DFT results

compound	space group	case	method	remark	result
(110) Ca4ZnAl surface	P4/mmm, #123	13.0-Å-thick slab	WC	doubtful	density of states within about 0.2 eV of the Fermi level 0.834 states/eV per atom
BaPt4In6	I-42m	(001) surface, 14.9 Å film	r2SCAN+SOC	-	density of states within about 0.2 eV of the Fermi level 0.471 states/eV per atom
Ba2Sr2Zn	-	film, in (001) orientation,, ~13 Å thick, indexed on the ordered crystal's axes, outermost Sr replaced by Ca	HSE12s	-	density of states within about 0.2 eV of the Fermi level 1.187 states/eV per atom
(100) Ba2SnBi2 surface	P4/mbm, #127	21.0-Å-thick slab	r2SCAN+SOC	doubtful	density of states within about 0.2 eV of the Fermi level 0.416 states/eV per atom
(010) Sr3MgIn surface	Cmcm, #63	11.0-Å-thick slab	DFT (PBEsol)	-	density of states within about 0.2 eV of the Fermi level 0.766 states/eV per atom
Ag2Cu	Fmmm	(001) surface, 16.4 Å film	DFT (PBEsol)	-	density of states within about 0.2 eV of the Fermi level 0.279 states/eV per atom
Mg2Sc3Ni2	-	film, in (110) orientation,, ~11 Å thick, indexed on the ordered crystal's axes, outermost Mg replaced by In	hybrid DFT (HSE06)	-	density of states within about 0.2 eV of the Fermi level 0.514 states/eV per atom; largest spin moment on one atom 0.512 μB
(0001) Au surface	R-3m, #166	14.3-Å-thick slab	r2SCAN+SOC	-	density of states within about 0.2 eV of the Fermi level 0.309 states/eV per atom
(110) TiTa2C2 surface	C2/c, #15	13.3-Å-thick slab	DFT (r2SCAN)	-	density of states within about 0.2 eV of the Fermi level 0.455 states/eV per atom
Mg3RhAg2	-	film, in (101) orientation,, ~9 Å thick, indexed on the ordered crystal's axes, outermost Ag replaced by Zn	DFT (r2SCAN)	doubtful	density of states within about 0.2 eV of the Fermi level 0.395 states/eV per atom
VIr3	Pm-3m	(311) surface, 6.9 Å film	DFT (LDA)	-	density of states within about 0.2 eV of the Fermi level 1.055 states/eV per atom
NiSeS	R-3m	sheet, 2 layers	r2SCAN+D3(BJ)	-	density of states within about 0.2 eV of the Fermi level 0.461 states/eV per atom
YCu2Si2	I4/mmm, #139	-	DFT (PBEsol)	-	density of states within about 0.2 eV of the Fermi level 0.235 states/eV per atom
(100) VGe2 surface	I4/mmm, #139	4.9-Å-thick slab	HSEsol	-	density of states within about 0.2 eV of the Fermi level 0.500 states/eV per atom
TiPd2Sn	-	(110) film, about 9 Å thick	rev-vdW-DF2	-	density of states within about 0.2 eV of the Fermi level 0.923 states/eV per atom
(10-11) BaSi2 surface	P6/mmm, #191	14.5-Å-thick slab	hybrid DFT (HSE06)	-	density of states within about 0.2 eV of the Fermi level 0.314 states/eV per atom
Pt4NiCu5	-	film, in (100) orientation,, ~13 Å thick, indexed on the ordered crystal's axes, outermost Cu replaced by Co	BLYP	-	density of states within about 0.2 eV of the Fermi level 0.971 states/eV per atom; spin polarisation near the Fermi level -50.28 %; largest spin moment on one atom 2.050 μB
(100) CaCu9Cd2 surface	P4/mbm, #127	8.3-Å-thick slab	DFT (LDA)	-	density of states within about 0.2 eV of the Fermi level 0.341 states/eV per atom
Sc4BBr3Cl2	C2/m, #12	-	DFT (r2SCAN)	-	density of states within about 0.2 eV of the Fermi level 0.419 states/eV per atom
Ir2ZnAl	Fm-3m, #225	-	DFT (r2SCAN)	-	density of states within about 0.2 eV of the Fermi level 0.234 states/eV per atom; mean Fermi velocity 10.34 10⁵ m/s
(0001) Sc3S2 surface	R-3c, #167	8.8-Å-thick slab	DFT (LDA)	-	density of states within about 0.2 eV of the Fermi level 1.221 states/eV per atom
(101) Mn3Co7 surface	P4/mmm, #123	7.2-Å-thick slab	DFT (PBEsol)	not the ground state; doubtful	density of states within about 0.2 eV of the Fermi level 1.347 states/eV per atom; spin polarisation near the Fermi level -19.87 %; largest spin moment on one atom 3.185 μB
Zr5C4N	Immm	(010) surface, 9.3 Å film	r2SCAN+SOC	-	density of states within about 0.2 eV of the Fermi level 0.213 states/eV per atom
(110) LaYInGa surface	P4mm, #99	5.2-Å-thick slab	r2SCAN+SOC	-	density of states within about 0.2 eV of the Fermi level 0.842 states/eV per atom